the gas-phase dissociative ionization e⁻ + InF(OH) → In(OH) + F⁺ + 2 e⁻ by ωB97M-V//ωB97X-D3(BJ) (remark: not checked against measurements) -> thermochemical threshold E$_{th}$(0 K) 20.27 eV
reaction Al(AsH$_3$)(g) + e⁻ → Al(g) + AsH$_3$⁺(g) + 2e⁻ by r²SCAN-D4//ωB97X-D3(BJ) (remark: not checked against measurements) -> thermochemical threshold E$_{th}$(0 K) 10.05 eV
Cl⁻ formation from gaseous MoF$_5$Cl by electron-induced ion-pair dissociation, leaving MoF$_5$⁺ by r²SCAN-D4//ωB97X-D3(BJ) (remark: not checked against measurements) -> thermochemical threshold E$_{th}$(0 K) 8.63 eV
the gas-phase dissociative electron attachment e⁻ + Ru(CO)(CNMe) → Ru(CNMe)⁻ + CO, CNMe: methyl isocyanide by B2GP-PLYP-D3(BJ)//ωB97X-D3(BJ) (remark: not checked against measurements; a ground state's spin is unsure; spin-contaminated) -> thermochemical threshold E$_{th}$(0 K) 1.65 eV